Simulation summary

Ta₂Nb₇ (C2/m) was studied in hybrid DFT (HSE06), where its calculated bandgap equals 0.00 eV. Within DSH, Ga2AlBP4 (P3m1) (-1.5% biaxial strain in the (10-10) plane) is found to have a calculated bandgap of 1.34 eV.